adsorbed Co monomer on compressively strained Cu(100) (1.5%, biaxial) by r²SCAN+rVV10 → energy change on exchange with a surface atom -0.205 eV
single Ru adatom on 1 ML pseudomorphic Mo/Ta(110) by r²SCAN+rVV10 (remark: the added element's arrangement is assumed) → energy change on exchange with a surface atom -0.050 eV